DFT results

CsTlTeSe4 [Cm, monoclinic] / r2SCAN (remark: without LO-TO splitting) / highest-frequency Γ mode without LO–TO splitting: 259 cm-1
Lu2PdAg [P4/mmm, tetragonal] / PBEsol / E_f: -0.62 eV/atom
TaMo5 [Cmmm, orthorhombic], +2% biaxial strain in the (001) plane, other dimensions held / EAM (force field) / strain energy per atom: 22.09 meV atom⁻¹ / avg. in-plane stress (+ = tension): 10.57 GPa
Rb2H2S [I4/mmm] / PBEsol / bulk modulus: 18 GPa
InAl3As4 [Pmm2, orthorhombic] / SevenNet-l3i5 (machine-learned potential) / average volume per atom: 25.1 Å3/atom
BaMgZrSe4 [P4/nbm], +0.8% biaxial strain in the (001) plane / r2SCAN / average volume per atom: 33.0 Å3/atom
Hf2PdNi3Al2 [P-4m2, tetragonal] / PBEsol / softest optical mode frequency at q = 0 (negative if unstable): 65.31 cm-1
NaBC [P-6m2] / HSE06 (remark: doubtful: it includes the strain energy of another functional's geometry) / E_f: -0.05 eV/atom